DFT results

At the r2SCAN-D4//ωB97X-D3(BJ) level, gaseous Mo(NtBu)2(OH)2 (name: bis(tert-butylimido)dihydroxomolybdenum) (remark: not checked against measurements) shows a vertical ionization energy of 8.09 eV, an adiabatic ionisation energy of 7.31 eV, an EA_adiab of 0.66 eV and an anion vertical electron detachment energy (VEDE) of 1.66 eV.
According to ωB97M-V//ωB97X-D3(BJ), gaseous GeCl2(PH3) (name: dichloro(phosphine)germanium) (remark: not checked against measurements) has a vertical ionization energy of 9.26 eV, an adiabatic ionisation energy of 8.66 eV, an AEA (anion consists of loosely bound fragments) of 1.25 eV and a vertical detachment energy (VDE) of the anion as a loosely bound fragment complex of 1.77 eV.
According to ωB97M-V//ωB97X-D3(BJ), gaseous SiMe(SiH3) (name: methyl(silyl)silicon) (remark: not checked against measurements) has a vertical ionization energy of 8.19 eV, an adiabatic ionisation energy of 7.67 eV, a vertical electron affinity EA_v of 1.00 eV, an EA_adiab of 1.20 eV and an anion vertical electron detachment energy (VEDE) of 1.30 eV.
At the r2SCAN-D4//ωB97X-D3(BJ) level, gaseous CoHCl (name: chlorohydridocobalt) (remark: not checked against measurements) shows a vertical ionization energy of 10.14 eV, an adiabatic ionization energy (rearranged cation) of 8.80 eV, a vertical electron affinity EA_v of 2.21 eV, an EA_adiab of 2.21 eV and an anion vertical electron detachment energy (VEDE) of 2.26 eV.
At the ωB97M-V//ωB97X-D3(BJ) level, gaseous SnMeF2 (name: difluoro(methyl)tin) (remark: not checked against measurements) shows a vertical ionization energy of 9.34 eV, an adiabatic ionisation energy of 8.34 eV, a vertical electron affinity EA_v of 2.33 eV, an EA_adiab of 2.87 eV and an anion vertical electron detachment energy (VEDE) of 3.17 eV.
According to ωB97M-V//ωB97X-D3(BJ), gaseous Pt(CO)2(OH2) (name: aquadicarbonylplatinum) (remark: not checked against measurements) has a vertical ionization energy of 8.59 eV, a vertical electron affinity EA_v of 0.22 eV, an AEA (anion consists of loosely bound fragments) of 1.16 eV and a vertical detachment energy (VDE) of the anion as a loosely bound fragment complex of 1.35 eV.
At the B2GP-PLYP-D3(BJ)//ωB97X-D3(BJ) level, gaseous Ga(EtCp)Me2 (name: (ethylcyclopentadienyl)dimethylgallium) (remark: not checked against measurements) shows a vertical ionization energy of 8.06 eV, an adiabatic ionization energy (rearranged cation) of 7.40 eV, an EA_adiab of 0.13 eV and an anion vertical electron detachment energy (VEDE) of 1.15 eV.
According to r2SCAN-D4//ωB97X-D3(BJ), gaseous SnH3(NiPr2) (name: (diisopropylamido)trihydridotin) (remark: not checked against measurements) has a vertical ionization energy of 7.32 eV and an adiabatic ionisation energy of 6.88 eV.
According to ωB97M-V//ωB97X-D3(BJ), gaseous SiH2(SiMe3) (name: dihydrido(trimethylsilyl)silicon) (remark: not checked against measurements) has a vertical ionization energy of 7.58 eV, a vertical electron affinity EA_v of 0.97 eV, an EA_adiab of 1.63 eV and an anion vertical electron detachment energy (VEDE) of 2.24 eV.
According to PBE0-D3(BJ)//ωB97X-D3(BJ), gaseous GaMe(NCO) (name: (isocyanato)(methyl)gallium) (remark: not checked against measurements) has a vertical ionization energy of 8.00 eV, an adiabatic ionisation energy of 6.93 eV, a vertical electron affinity EA_v of 1.35 eV, an EA_adiab of 1.84 eV and an anion vertical electron detachment energy (VEDE) of 2.22 eV.
At the r2SCAN-D4//ωB97X-D3(BJ) level, gaseous CF2=CFCH=CH2 (name: 1,1,2-trifluoro-1,3-butadiene) (remark: this method's mean absolute error is over its lab check's limit) shows a vertical ionization energy of 8.89 eV and an EA_adiab of 0.23 eV.
At the CCSD(T)//ωB97X-D3(BJ) level, gaseous Mo(O)Et (name: ethyloxomolybdenum) (remark: not checked against measurements) shows a vertical ionization energy of 7.30 eV and a vertical electron affinity EA_v of 0.71 eV.